Computed values

4H-SiC in P6$_{3}$mc, substitutional F on the C site, 4H structure, off-center F_C(h) with charge +1 at 1 × 10²⁰ cm⁻³, phonon scattering by carriers excluded, direction-averaged
functional: r²SCAN + T-matrix and Boltzmann transport
remark: this method missed its lab check on dopants that give free carriers
phonon thermal conductivity at 300 K with the defect's mass mismatch but unchanged force constants: 416 W/mK